{"compound": "Rb2Ga2Br5Cl", "space_group": "#1", "method": "DFT-LDA", "remark": "doubtful: it includes the strain energy of another functional's geometry", "energy of mixing ΔE_mix (reference states: RbGaCl3 and RbGaBr3, both in space group C2/m) [meV atom⁻¹]": 0.207}